Computed values

surface-hydroxylated m-HfO2(001) (7.6 OH_br/nm²), surface O atom (bonded to 2 Hf, and to B of the adsorbate; 0.2 Å below the adsorbate-free surface's top heavy atom) beside reacted B2H6 (rearranged), adsorption density 0.95 nm⁻² | HSE06 ΔSCF on r2SCAN+rVV10 geometries (remark: its lab check passed, but had no case like this; other products may be lower) | BE(O 1s) relative to E_vac of the surface prior to adsorption (single-line experimental calibration) 536.14 eV | ΔBE(O 1s) vs. the substrate peak 0.83 eV